First-principles data

## amorphous SiO2 surface with an OH density of 4.1 nm⁻², reaction O-H* + MoO2Cl2 → O-MoO2Cl* + HCl at a full inhibitor layer of dichlorodimethylsilane (bound by SiMe2Cl2 + H* → SiC2H6Cl* + HCl; 2.8 per nm²), in-plane cell area 1.45 nm², pressure of the gas 10 Pa
transition-state theory on r²SCAN+rVV10 results
remark: not checked against measurements; one patch of a glass that a learned potential made; the slab has a lower form; with estimated vibrations
log10 of net reaction events per site per second at 250 °C, disregarding competing reactions: -4.9
log10 of net reaction events per site per second at 400 °C, disregarding competing reactions: -4.0
log10 of net reaction events per site per second at 550 °C, disregarding competing reactions: -3.4